Simulation summary

We ran AM05 on Sn at the In position in CuPt-type InAlP2 (on 1 of 7 sublattice sites) (remark: doubtful: it includes the strain energy of another functional's geometry) and found that its substitution energy is 1.15 eV. We ran MACE-MPA-0 (machine-learned potential) on Bi at the Ti position in MgB2TiO6 (No. 148) (on 1 of 4 sublattice sites) and found that its substitution energy is 5.90 eV.